First-principles data

| crystal | symmetry | method | remark | result |
|---|---|---|---|---|
| Co2Ir | Cmcm | r2SCAN, with independent particles | - | film's extinction coefficient k at 365 nm 3.62; film's refractive index n at 365 nm 2.22 |
| Zr5C4 | P-1 | r²SCAN | - | calculated band gap 0.00 eV |
| Nd2Pt4Al3 | Cmce | r²SCAN | 4f levels left out | calculated band gap 0.00 eV |
| Y3AuAl3 | Cmcm | r²SCAN | - | spin polarisation of the current, negative for the minority spin 0.00 %; lowest plasma frequency of any direction 2.28 eV; highest plasma frequency of any direction 2.73 eV; resistivity times mean free path 24.0 10⁻¹⁶ Ω m²; resistivity times mean free path, along the best axis 20.3 10⁻¹⁶ Ω m²; resistivity times mean free path, along the worst axis 29.8 10⁻¹⁶ Ω m² |